Relaxed structures from a DFT study of the reaction O-H* + InCl3 → O-InCl2* + HCl (first ligand exchange) on hydroxylated bixbyite In2O3(111), with 3.4 bridging OH per nm²

They can include metastable forms and reference structures, such as a clean host or a free molecule. Learned potentials proposed many of the starting structures, and made any amorphous part.

A slab (Cl2H11In49O78), relaxed in r2SCAN+rVV10 with the first 49 atoms held:
140
Lattice="14.3236 0 0 -7.1618 12.4046 0 0 0 27.5" pbc="T T F"
H 4.276 0.312 6.001
H 11.913 3.546 6
H 5.291 8.563 6
H 0.086 6.326 6.257
H -1.729 9.163 6.256
H 1.632 9.319 6.257
O 4.125 0.157 6.938
O 12.12 3.493 6.937
O 5.232 8.755 6.94
O -0.043 6.332 7.211
O 1.694 9.202 7.21
O -1.659 9.272 7.21
O 3.449 5.996 7.622
O -3.696 6.416 7.621
O 0.241 12.394 7.621
O 8.838 3.029 7.812
O 5.363 3.233 7.812
O 7.277 6.14 7.812
O 10.528 0.13 7.859
O 2.008 3.218 7.858
O 8.942 9.052 7.859
In -1.904 5.331 8.169
In 3.492 8.091 8.17
In -1.595 11.385 8.169
In 3.666 1.933 8.328
In 7.031 1.986 8.265
In 10.812 2.209 8.328
In 9.084 5.096 8.264
In 5.364 5.319 8.264
In 7 8.26 8.328
In -0.003 8.269 8.389
In 1.7 5.216 8.525
In -3.497 8.32 8.525
In 1.79 11.269 8.525
In 0.347 2.245 8.673
In -5.394 10.978 8.673
In 5.04 11.583 8.672
O 1.87 0.644 8.817
O 12.826 1.298 8.816
O 6.782 10.46 8.818
O -0.257 4.351 9.133
O 3.517 10.007 9.134
O -3.268 10.448 9.133
O 5.279 0.783 9.196
O 11.002 4.181 9.196
O 5.198 7.437 9.195
O -1.653 7.294 9.305
O 1.667 7.327 9.305
O -0.021 10.185 9.306
O 7.324 2.228 10.338
O 5.448 4.941 10.328
O 8.724 5.186 10.339
O 3.474 2.353 10.522
O 7.451 8.205 10.522
O 10.542 1.831 10.55
O 1.941 4.888 10.684
O -3.9 8.276 10.693
O 1.956 11.653 10.709
O 0.299 2.03 10.837
O -5.55 11.14 10.833
O 5.26 11.647 10.843
In 12.551 1.354 11.146
In 2.053 0.871 11.167
In 5.387 1.312 11.186
In 10.5 4.033 11.211
In 5.566 7.075 11.211
In 6.895 10.18 11.166
In 0.002 4.147 11.307
In -3.579 10.335 11.313
In 3.576 10.334 11.316
In 7.157 4.12 11.366
In 0.265 10.482 11.44
In 8.766 1.184 11.532
In 3.811 4.23 11.467
In 1.782 6.93 11.453
In 8.905 6.978 11.465
In -2.06 7.388 11.46
O -0.29 6.259 11.769
O 1.863 9.036 11.776
O -1.591 9.54 11.789
O -1.925 3.394 11.93
O -3.263 12.389 11.95
O 5.191 9.047 11.955
O 6.854 0.056 12.085
O 10.839 5.916 12.131
O 3.759 6.432 12.125
O 5.594 3.042 12.386
O 8.883 3.254 12.39
O 6.998 6.019 12.372
O 1.634 0.977 13.296
O 12.681 0.959 13.268
O 7.249 10.46 13.267
O 0.276 3.967 13.474
O 3.306 4.085 13.466
O 9.034 7.47 13.464
O -3.879 10.187 13.474
O 3.558 10.68 13.482
O 9.052 0.734 13.649
O 1.486 7 13.796
O -1.858 7.622 13.787
In 2.098 9.092 13.944
O 0.366 10.265 13.906
In -0.338 6.041 13.958
In -1.789 9.676 13.971
In -1.659 3.078 14.101
In 5.385 9.443 14.131
In -3.74 12.34 14.111
In 7.111 0.082 14.205
In 7.166 12.372 14.219
In 3.492 6.075 14.336
In 10.656 6.339 14.332
In 10.966 0.2 14.381
In 1.871 2.935 14.481
In 8.937 2.961 14.473
In 5.18 3.198 14.454
In 7.275 6.292 14.451
In 8.757 9.287 14.46
O 3.786 8.162 14.746
O -1.993 5.072 14.777
O -1.858 11.611 14.783
O 7.002 2.136 14.887
O 10.888 2.316 14.937
O 8.944 5.044 14.885
O 5.456 5.252 14.881
O 3.656 1.841 15.028
O 6.925 8.291 15.028
O 5.571 11.35 15.298
O 0.008 1.949 15.361
O -5.465 11.407 15.395
O 2.166 4.804 15.679
O -4.076 8.133 15.676
H -0.145 1.842 16.315
H -5.448 11.553 16.349
O 3.213 12.278 16.495
H 2.248 4.822 16.636
H -4.163 8.024 16.628
H 10.208 0.764 16.829
In 4.986 11.438 17.261
Cl 13.558 0.669 18.25
Cl 4.606 9.47 18.417

A slab (Cl2H11In49O78), relaxed in r2SCAN+rVV10 with the first 49 atoms held:
140
Lattice="14.3236 0 0 -7.1618 12.4046 0 0 0 27.5" pbc="T T F"
H 4.276 0.312 6.001
H 11.913 3.546 6
H 5.291 8.563 6
H 0.086 6.326 6.257
H -1.729 9.163 6.256
H 1.632 9.319 6.257
O 4.125 0.157 6.938
O 12.12 3.493 6.937
O 5.232 8.755 6.94
O -0.043 6.332 7.211
O 1.694 9.202 7.21
O -1.659 9.272 7.21
O 3.449 5.996 7.621
O -3.697 6.417 7.621
O 0.241 12.394 7.621
O 8.838 3.029 7.812
O 5.363 3.233 7.812
O 7.277 6.14 7.812
O 10.528 0.131 7.859
O 2.008 3.218 7.858
O 8.942 9.053 7.859
In -1.904 5.331 8.169
In 3.492 8.091 8.17
In -1.595 11.385 8.169
In 3.666 1.933 8.328
In 7.031 1.986 8.265
In 10.812 2.209 8.328
In 9.084 5.096 8.264
In 5.364 5.319 8.264
In 7 8.26 8.328
In -0.003 8.269 8.389
In 1.7 5.216 8.525
In -3.497 8.32 8.525
In 1.79 11.269 8.525
In 0.347 2.245 8.673
In -5.394 10.978 8.673
In 5.04 11.583 8.672
O 1.87 0.644 8.817
O 12.826 1.298 8.816
O 6.782 10.46 8.818
O -0.257 4.351 9.133
O 3.517 10.007 9.134
O -3.268 10.448 9.133
O 5.279 0.783 9.196
O 11.002 4.181 9.196
O 5.197 7.437 9.195
O -1.653 7.294 9.305
O 1.667 7.327 9.305
O -0.021 10.185 9.306
O 7.319 2.249 10.332
O 5.439 4.949 10.334
O 8.727 5.188 10.338
O 3.461 2.353 10.532
O 7.456 8.199 10.52
O 10.546 1.829 10.553
O 1.958 4.902 10.695
O -3.902 8.269 10.687
O 1.932 11.659 10.693
O 0.299 2.033 10.843
O -5.548 11.143 10.824
O 5.25 11.645 10.844
In 6.898 10.19 11.119
In 2.038 0.867 11.194
In 5.37 1.322 11.185
In 12.552 1.342 11.161
In 10.505 4.027 11.212
In 5.582 7.059 11.202
In 0.007 4.151 11.314
In -3.585 10.332 11.311
In 3.532 10.332 11.309
In 7.163 4.12 11.369
In 0.241 10.494 11.449
In 8.756 1.19 11.525
In 3.816 4.226 11.485
In 1.808 6.937 11.46
In 8.92 6.973 11.461
In -2.044 7.387 11.462
O -0.263 6.259 11.798
O 1.841 9.017 11.786
O -1.623 9.53 11.769
O -1.919 3.38 11.94
O 5.186 9.047 11.889
O -3.282 12.394 11.961
O 6.839 0.096 12.067
O 10.869 5.907 12.127
O 3.791 6.46 12.192
O 5.583 3.059 12.387
O 8.889 3.266 12.392
O 7.01 6.015 12.375
O 7.287 10.456 13.225
O 1.584 0.933 13.341
O 12.687 0.933 13.296
O 3.465 10.659 13.431
O 0.277 3.952 13.49
O 3.295 4.082 13.479
O 9.071 7.444 13.461
O -3.884 10.182 13.477
O 9.046 0.76 13.632
O 0.295 10.327 13.733
O 1.563 7 13.816
O -1.817 7.619 13.799
In -0.297 6.043 13.984
In 2 9.121 13.999
In 5.478 9.444 13.968
In -1.793 9.683 13.966
In -1.668 3.061 14.105
In -3.76 12.329 14.12
In 7.102 0.088 14.195
In -3.638 6.32 14.331
In 7.098 12.3 14.299
In 10.948 0.162 14.4
In 3.491 6.072 14.37
In 7.302 6.263 14.449
In 1.862 2.907 14.474
In 8.95 2.926 14.477
In 5.17 3.196 14.459
In 8.78 9.255 14.461
O -1.965 5.062 14.786
O -1.876 11.621 14.789
O 6.988 2.146 14.882
O 8.963 5.018 14.886
O 5.437 5.272 14.891
O 3.873 8.372 14.941
O 3.64 1.836 15.032
O 10.902 2.276 14.964
O 6.94 8.262 14.975
O 5.402 11.184 15.292
O -0.009 1.911 15.412
O -5.514 11.351 15.419
O 2.162 4.801 15.683
O -4.059 8.106 15.675
O 2.848 11.834 16.224
H -0.158 1.936 16.365
H -5.495 11.426 16.379
In 3.886 9.98 16.478
H 2.16 4.885 16.641
H -4.097 8.02 16.631
Cl 1.438 9.101 16.565
H 10.118 0.021 16.977
Cl 4.849 9.608 18.564
